| compound | space group | case | functional | volume of the crystal at 900 K from ab initio molecular dynamics [Å3/atom] |
|---|---|---|---|---|
| SrPd<sub>2</sub>As<sub>2</sub> | #139 | temperature: 900, phases: crystal | r²SCAN | 20.97 |